First-principles data

| crystal | method | shortest Ag-Ag distance [Å] |
|---|---|---|
| the Σ25 (430)[001] symmetric tilt grain boundary in fcc Ag | r²SCAN | 2.64 |